With PET-MAD (a learned potential), we obtain for Ga hopping along O-Sc(for Si⁴⁺)-O at a thick Si(001)/SiO2 interface, model C (around 4: Si-O-Si 132° and 138°) an energy after the jump minus energy before of -0.503 eV and an activation barrier E_a for the diffusion jump of 0.211 eV.

Calculations on S for Si in plane 4 (site 8, with 4 Si as neighbours) at a contact of amorphous Ti0.50Si0.50 on Si, wide sample 7 with r²SCAN yield a volume increase due to the dopant of 1.15 Å³, an energy left over after taking out the dopant atom of 0.0028 eV and an abs(ΔV) remaining after removal of the dopant of 0.061 Å³.

Calculations on a Σ9(221) boundary in copper with sulfur substituted at the large-volume site and a host vacancy at the small-volume site with LDA (SIESTA, on a learned potential's structure, single-ζ) yield a RA product of 0.7663 fΩ m².

Calculations on atomic oxygen on the Mo monolayer supported on Pd(111) at a strain of +1.5% with BEEF-vdW (Quantum ESPRESSO) yield an adsorption energy of atomic oxygen at 1/4 monolayer coverage of -4.25 eV, an adsorption energy E_ads of the O added between 1/4 and 1/2 ML of -4.19 eV, a differential O adsorption energy from 1/2 to 1 ML of -3.72 eV, a change in surface work function upon adsorption of 1/4 ML of -0.16 eV and a ν(O–surface) at 1/4 ML coverage of 463 cm⁻¹.

With r2SCAN (VASP, relaxed), we obtain for S for Ge in plane 1 (site 3, with 1 Ti, 2 Ge and 1 Si as neighbours) at a contact of amorphous Ti0.50(Si,Ge)0.50 on Si0.5Ge0.5, sample 20 an energy of segregation from the bulk of -2.03 eV, an electron Schottky barrier shift Δφ_Bn of -0.189 eV and a volume increase due to the dopant of 10.4 Å³.

With PET-MAD (a learned potential), we obtain for oxygen adsorbed on a single atomic layer of rhenium over palladium on platinum (111) an adsorption energy of atomic oxygen at 1/4 monolayer coverage of -4.81 eV, an adsorption energy E_ads of the O added between 1/4 and 1/2 ML of -4.53 eV, a differential O adsorption energy from 1/2 to 1 ML of -3.89 eV and a ν(O–surface) at 1/4 ML coverage of 492 cm⁻¹.

With the mean of r2SCAN and BEEF-vdW, we obtain for O* on Ni_ML/Co/Ni(111) an adsorption energy of atomic oxygen at 1/4 monolayer coverage of -2.19 eV, an adsorption energy E_ads of the O added between 1/4 and 1/2 ML of -1.18 eV, a differential O adsorption energy from 1/2 to 1 ML of 0.325 eV, a change in surface work function upon adsorption of 1/4 ML of 0.99 eV, a ν(O–surface) at 1/4 ML coverage of 498 cm⁻¹ and a ΔE for exchanging the top two layers in the presence of oxygen of -0.064 eV per atom.

Calculations on the reaction of H3Si-OCF3 with two HF molecules with OrbMol (a learned potential, on PBE0 structures) yield a barrier height of 0.440 eV and a reaction energy ΔE of -0.370 eV.